DFT results

Within rSCAN, KSrSb in F-43m, no. 216 is found to have a mean atomic volume of 42.7 Å^3/atom.

Within HSE12s, Zr2V2SnGe in Imma, no. 74 is found to have a mean atomic volume of 18.0 Å^3/atom.

Within r2SCAN, AuCu2SiS4 in I-42m, no. 121 is found to have a unit-cell edge length a of 5.422 Å, a c-axis length of 10.09 Å, a calculated density of 5.380 g/cm³ and a ⟨d_NN⟩ of 2.221 Å.

SnInSeS in R3m was studied in PBEsol, where its DOS near E_F (about ±0.2 eV) equals 0.560 states/eV per atom, its average band velocity magnitude at E_F equals 5.378 10⁵ m/s, its G_H equals 10.99 GPa, its Young's modulus E in the Hill approximation equals 30.79 GPa, its elastic constant C11 equals 56.05 GPa and its elastic constant C12 equals 41.70 GPa.